Computed values

crystal & symmetry & case & theory & remark & result \\
\hline
FeMnO$_{5}$Si & #58 & - & r²SCAN+U & - & net spin moment 0.00 Bohr magnetons per atom \\
(01$\bar{1}$2) HfOZr$_{3}$ surface & #148 & - & r²SCAN & - & γ$_{surf}$ 1.99 J m⁻² \\
NbS$_{4}$W & #6 & - & rev-vdW-DF2 & - & formation energy -1.01 eV per atom \\
Cu$_{3}$Se$_{2}$Te$_{2}$V & #35 & - & r²SCAN & no self-trapped carrier was found & self-trapping energy E$_{ST}$ of a hole 0.00 eV \\
Ba$_{2}$Ir$_{3}$O$_{8}$ & #12 & - & r²SCAN & - & D$_{calc}$ 8.27 g/cm³; formation energy with respect to competing phases 42 meV/atom; crystal binding energy relative to isolated atoms 5.29 eV per atom \\
SnIrO4 & Cmmm & - & r²SCAN & - & calculated bandgap 0.00 eV \\
(11$\bar{2}$3) Pd$_{6}$S surface & #163 & - & RPBE & - & WF 4.76 eV \\
IrMo$_{5}$V$_{6}$ & #71 & - & r²SCAN & - & formation energy -0.27 eV per atom \\
Cu15Ge4 & I-43d & - & r²SCAN & - & D$_{calc}$ 8.84 g/cm³; formation energy with respect to competing phases 15 meV/atom; crystal binding energy relative to isolated atoms 3.88 eV per atom; D(E$_{F}$) 0.19 per eV per atom \\
(130) As$_{3}$Ni$_{5}$Sr surface & #63 & NSP calculation & r²SCAN & - & WF 3.95 eV \\
Ge$_{4}$S$_{3}$Se & #2 & - & r²SCAN & - & average volume per atom 22.8 Å³ per atom \\
GeSn$_{3}$Te$_{4}$ & #160 & start: r²SCAN & G0W0@r²SCAN & - & lowest direct QP gap from one-shot GW starting from r2SCAN 0.37 eV; E$_{g}$,dir − E$_{g}$ (G0W0 on r2SCAN) 0.00 eV \\
luzonite-type As$_{4}$GaIn$_{3}$ & #215 & Hg$_{In}$ defect & r²SCAN+rVV10, against HSE06's band edges & - & defect acceptor level above the valence band edge 0.11 eV; depth of the deepest CTL from the closest band edge 0.11 eV \\
sodium tellurite & #14 & - & G0W0@r²SCAN & - & calculated G₀W₀ gap 5.44 eV \\
(310) Pt$_{2}$ThZn$_{4}$ surface & #136 & - & r²SCAN & - & WF 3.75 eV \\
S$_{3}$TeZn$_{4}$ & #215 & - & r²SCAN & - & high-frequency dielectric constant ε$_{∞}$ (r2SCAN) 6.08 \\